Simulation summary

TaReS2Te2 (space group Imm2), neutral S-on-Re antisite, 24-atom cell, from the pure elements | GGA-PBEsol | formation enthalpy 2.1 eV
L12 MnNi3(1 1 1), 4.0 Å thick | PET-OMat-S (machine-learned potential) | surface formation energy 2.0 J/m^2
tungstenite (WS2) (space group P6_3/mmc), 2D form, 1L | rev-vdW-DF2 | ΔHf -0.9 eV atom⁻¹
rhombohedral ordered In0.5Ga0.5S0.5Se0.5 (space group R3m), 2D form, 2-layer slab | HSE (remark: doubtful) | conduction band minimum below the vacuum level 4.1 eV